Compound  Space group  System  Functional  Remark  Result
ScTiGe4  Amm2  (001) surface  r2SCAN  -  adsorption energy of whole N2 in r2SCAN -0.46 eV
ordered Hf0.5Zr0.5Ge2  Amm2  -  r2SCAN  -  formation energy -0.55 eV per atom
B2Ir3Y (10-10)  P6/mmm  slab: large  r2SCAN  -  adsorption energy of C by r2SCAN 1.44 eV; adsorption energy of O by r2SCAN -1.94 eV; adsorption energy of C less that of O by r2SCAN 3.376 eV
Ag2GeTeS2  Cc  -  HSE06  -  theoretical least direct gap 1.56 eV; theoretical band gap with spin-orbit coupling 1.37 eV
Se3Zr2  C2/m  -  r2SCAN  -  net magnetic moment 0.00 μB per atom
NaIrO3  Cmcm  -  PBEsol  -  formation energy -1.12 eV per atom
HfW2O8 (hafnium tungstate)  C2/c  -  r2SCAN  -  density 7.96 g/cm³; energy above competing phases 32 meV/atom; cohesive energy 6.78 eV/atom
SmPO4 (samarium(III) phosphate)  P6422  -  HSE06  4f levels left out  theoretical band gap 7.16 eV
Ge2KLuO6  C2/c  -  r2SCAN+rVV10  -  shear modulus 48 GPa; Young's modulus 124 GPa
GeO (germanous oxide)  P212121  (010) face  r2SCAN  -  ionization potential 5.56 eV
Cr5V4  I4/mmm  -  r2SCAN  -  density 6.71 g/cm³; energy above competing phases 28 meV/atom; cohesive energy 3.99 eV/atom; states at Fermi level 0.91 per eV per atom
In2Rb4Te5  P-1  -  HSE06  -  theoretical least direct gap 2.20 eV
NiPmSi3  I4mm  -  r2SCAN  -  share of the equilibrium shape on {001} 0.1 %
Ni5Pd7 (001)  C2/m  -  r2SCAN  -  surface energy 1.52 J/m²
AgAlO8Si3  P-1  -  r2SCAN  -  density 3.40 g/cm³; energy above competing phases 16 meV/atom; cohesive energy 6.07 eV/atom
IrLa4 (101)  I41/amd  -  r2SCAN  -  surface energy 0.66 J/m²
In2BiSb  P-4m2  -  r2SCAN+rVV10  -  net magnetic moment 0.00 μB per atom
CsGe4Pt4 (110)  I4/m  -  r2SCAN  -  work function 2.44 eV
KNaO  P4/nmm  -  r2SCAN+rVV10  -  net magnetic moment 0.00 μB per atom
Ni(NO3)2·2H2O  P21/c  -  harmonic phonons (r2SCAN+U+rVV10, with PBEsol+U's Born charges)  -  lowest optical phonon at Γ (negative if imaginary) by r2SCAN+U 89 cm⁻¹; highest phonon at Γ without the LO shift by r2SCAN+U 3671 cm⁻¹; lowest phonon among the waves that double the cell (negative if imaginary) by r2SCAN+U 58 cm⁻¹; most imaginary phonon (negative, or 0 if there is none) by r2SCAN+U 0 cm⁻¹; top of the phonon spectrum by r2SCAN+U 3692 cm⁻¹; mean phonon frequency by r2SCAN+U 849 cm⁻¹
Li2HfMoO6  Pc  neutral O vacancy, O-rich  r2SCAN  -  formation energy 3.53 eV
Pb7Ni8ZrI8O48  C2  -  HSE06  -  formation energy -0.80 eV per atom
AgCa2Pt2  Immm  neutral Vac_Pt  r2SCAN  -  change of the net moment by a vacancy 0.00 μB
Al3GeNd2  Pmm2  -  r2SCAN+rVV10  4f moments left out  net magnetic moment 0.00 μB per atom